Simulation summary

[PBE0-D3(BJ)/SMD//B3LYP-D4] oxidation of the Ge–Si bond in the SiGe cluster model GeH2(SiH3)-SiH3 by HO2⁻ in water, microsolvated by 2 additional H2O, c(etchant) = 1 mol/L, oxidation in multiple steps (remark: this method missed its lab check): Gibbs free energy of the reactant complex relative to the separated reactants at 25 °C = 30.1 kJ mol⁻¹, free energy ΔG_int at 25 °C of the reaction intermediate prior to bond scission relative to the free reactants = 18.3 kJ mol⁻¹, Gibbs energy of the second transition state relative to the separated reactants (Ge-O forms, Ge-Si breaks and O-O breaks, 25 °C) = 42.5 kJ/mol, Gibbs free energy change from the separated reactants to the product complex at 25 °C = -394.5 kJ mol⁻¹
[PBE0-D3(BJ)/SMD//B3LYP-D4] the aqueous cleavage of the Ge-H bond of Ge(OH)3-H by water, 3 further explicit waters, in pure water, associative path (remark: this method missed its lab check): Gibbs free energy of the reactant complex relative to the separated reactants at 25 °C = 10.5 kJ mol⁻¹, free energy of the adduct intermediate relative to the isolated reactants at 25 °C = 74.2 kJ mol⁻¹, free energy of the second transition state (Ge–H bond breaking and hydrogen transfer) with respect to the isolated reactants at 25 °C = 133.6 kJ mol⁻¹, Gibbs free energy change from the separated reactants to the product complex at 25 °C = 5.1 kJ mol⁻¹
[PBE0-D3(BJ)/SMD//B3LYP-D4] the aqueous cleavage of the Si-O bond of C8H24O4Si4 (SMILES C[Si]1(C)O[Si](C)(C)O[Si:1](C)(C)[O:2][Si](C)(C)O1, between its mapped atoms) by acid hydrolysis with H3O⁺, 3 further explicit waters, etchant at 1 mol/L, associative path (remark: this method missed its lab check; probably too high, as the hydronium must stay beside the bond): Gibbs free energy of the reactant complex relative to the separated reactants at 25 °C = 18.8 kJ mol⁻¹, free energy of the adduct intermediate relative to the isolated reactants at 25 °C = 91.6 kJ mol⁻¹, Gibbs free energy ΔG at 25 °C of the second transition state, in which the Si–O bond breaks and H is transferred, referenced to infinitely separated reactants = 99.0 kJ mol⁻¹, Gibbs free energy change from the separated reactants to the product complex at 25 °C = 36.9 kJ mol⁻¹
[DLPNO-CCSD(T)/CBS//B3LYP-D4 plus ωB97M-V/SMD solvation] Si–N bond-breaking reaction between OH⁻ and a cluster mimicking silicon nitride (Si(NH2)2F-NHSiH3) under aqueous conditions, no further explicit waters, etchant at 1 mol/L, associative path (remark: this method missed its lab check; with so few waters the separated reactants lie too high, so the etchant seems too reactive): Gibbs free energy of the reactant complex relative to the separated reactants at 25 °C = 0.3 kJ mol⁻¹, G_rel of the 1st TS (forming Si–O bond, 25 °C, zero at separated reactants) = 35.0 kJ mol⁻¹, free energy of the adduct intermediate relative to the isolated reactants at 25 °C = -44.1 kJ mol⁻¹, Gibbs free energy ΔG at 25 °C of the second transition state, in which the Si–N bond breaks and H is transferred, referenced to infinitely separated reactants = 28.8 kJ mol⁻¹, Gibbs free energy change from the separated reactants to the product complex at 25 °C = -54.2 kJ mol⁻¹
[ωB97M-V/C-PCM//B3LYP-D4] Ge–Si bond cleavage in Ge(SiH3)(OH)2-SiH3 (a cluster model of SiGe) by F⁻ in aqueous solution, 6 additional explicit water molecules, 1 M etchant, direct pathway without adduct formation (remark: this method missed its lab check): Gibbs free energy of the reactant complex relative to the separated reactants at 25 °C = 4.3 kJ mol⁻¹, G(TS1) − G(separated reactants) for Ge-F formation and Ge-Si cleavage at 25 °C = 117.0 kJ mol⁻¹, relative Gibbs energy ΔG of the intermediate (bond cleaved, incoming group bound to the central atom, 25 °C, separated reactants as zero) = 104.2 kJ mol⁻¹, TS2 free energy referenced to the free reactants (H-transfer step, T = 25 °C) = 106.0 kJ mol⁻¹, Gibbs free energy change from the separated reactants to the product complex at 25 °C = 11.4 kJ mol⁻¹
[ωB97M-V/SMD//B3LYP-D4] oxidative reaction between the HO2⁻ ion and the Ge–H bond of Ge(SiH3)2(OH)–H (model cluster for SiGe) in aqueous medium, microsolvated by 3 additional H2O, c(etchant) = 1 mol/L, oxidation in multiple steps (remark: this method missed its lab check): Gibbs free energy of the reactant complex relative to the separated reactants at 25 °C = 22.2 kJ mol⁻¹, free energy of the adduct intermediate relative to the isolated reactants at 25 °C = 14.3 kJ mol⁻¹, Gibbs free energy change from the separated reactants to the product complex at 25 °C = -356.3 kJ mol⁻¹
[ωB97M-V/C-PCM//B3LYP-D4] aqueous Si(OSiH3)F2-OSiH3 + HF reaction (Si–O cleavage, SiO2 cluster model), no further explicit waters, etchant at 1 mol/L, associative path (remark: this method missed its lab check): Gibbs free energy of the reactant complex relative to the separated reactants at 25 °C = 28.0 kJ mol⁻¹, relative Gibbs energy of TS1 (Si-F bond forming and H transfer, 25 °C, separated reactants taken as zero) = 111.6 kJ mol⁻¹, free energy of the adduct intermediate relative to the isolated reactants at 25 °C = 28.6 kJ mol⁻¹, ΔG_TS2 relative to the free reactants (Si-O breaking, T = 25 °C) = 27.7 kJ mol⁻¹, Gibbs free energy change from the separated reactants to the product complex at 25 °C = 12.3 kJ mol⁻¹
[r2SCAN-D4/SMD//B3LYP-D4] breaking of the Zr-O bond by aqueous F⁻ in zirconium silicate modeled as the cluster Zr(OH)3-OSi(OH)3, plus 3 explicit H2O, etchant conc. 1 M, route beginning with attachment of the incoming group to the metal (remark: this method missed its lab check; includes the metal's uptake of water; the metal may hold too few waters; forms with a further bridge, which can be much lower, were left out): Gibbs free energy of the reactant complex relative to the separated reactants at 25 °C = -46.7 kJ mol⁻¹, G_rel of the 1st TS (forming Zr–F bond, 25 °C, zero at separated reactants) = -10.0 kJ mol⁻¹, G_rel of the 1st intermediate (intact bond, new metal-bound group other than H2O, T = 25 °C, referenced to separated reactants) = -66.6 kJ mol⁻¹, ΔG‡ of TS2 (2 H transfers) measured from the separated reactants at 25 °C = -38.5 kJ mol⁻¹, ΔG of the second intermediate vs. separated reactants (bond intact, new ligand other than H2O on the metal, 25 °C) = -41.8 kJ mol⁻¹, relative Gibbs energy of TS3 (Zr-O scission, 25 °C, separated reactants = 0) = -22.4 kJ mol⁻¹